We ran MACE-MPA-0 (machine-learned potential) on hexagonal TiMnGaC (P-6m2, hexagonal) and found that its shear modulus (Hill average) is 83.40 GPa, its Young's modulus (Hill average) is 207.7 GPa, its elastic constant C11 is 257.6 GPa, its elastic constant C12 is 77.93 GPa, its elastic constant C13 is 84.43 GPa and its elastic constant C33 is 215.3 GPa.